Simulation summary

LuCu2ScS4 (space group Pmc21) was studied in DFT-r2SCAN, where its density equals 5.21 g/cm³, its energy above competing phases equals 10 meV/atom and its cohesive energy equals 5.01 eV/atom.

the calcium platinum silicide CaPtSi3 (space group I4mm) was studied in DFT-r2SCAN, where its density equals 6.03 g/cm³, its energy above competing phases equals 12 meV/atom, its cohesive energy equals 5.04 eV/atom and its states at Fermi level equals 0.27 per eV per atom.

the gold gallium oxide AuGaO2 (space group P63/mmc) was studied in DFT-r2SCAN, where its density equals 10.31 g/cm³, its energy above competing phases equals 3 meV/atom and its cohesive energy equals 4.32 eV/atom.

Within DFT-PBE, Mg(OH)Br (magnesium hydroxybromide) (space group P63mc) is found to have a density of 3.41 g/cm³ and a cohesive energy of 3.68 eV/atom.

Within DFT-r2SCAN, B3Cd5ClO9 (space group Cm) is found to have a density of 5.66 g/cm³, an energy above competing phases of 4 meV/atom and a cohesive energy of 4.69 eV/atom.

Within r2SCAN+rVV10, the rubidium lithium bromide RbLi3Br4 (space group P63mc) is found to have a density of 2.91 g/cm³, an energy above competing phases of 89 meV/atom and a cohesive energy of 3.16 eV/atom.

Within DFT-PBE, CsAl3S5 (space group P21) is found to have a density of 2.69 g/cm³, an energy above competing phases of 20 meV/atom and a cohesive energy of 4.10 eV/atom.

Within r2SCAN+rVV10, HfSTe (space group P3m1) is found to have a density of 7.05 g/cm³, an energy above competing phases of 20 meV/atom and a cohesive energy of 5.46 eV/atom.